Calculations on a C atom (in C14H17Ru; bonded to 3 H and C) of the adsorbed product of the step Ru(EtCp)2 → C14H17Ru* + H* (Ru(EtCp)2 dissociates at a C-H bond of an ethyl's CH3) on pristine Ru(0001) (coverage 0.99 × 10¹⁴ cm⁻²) with PBEsol ΔSCF on r2SCAN+rVV10 geometries (remark: its lab check passed, but had no case like this; the product may have lower forms; the hole is probably overscreened in this small cell; a charge-transfer final state, so the main line may lie higher) yield an EB(C 1s) (EF = 0, calibrated to one experimental line) of 285.84 eV.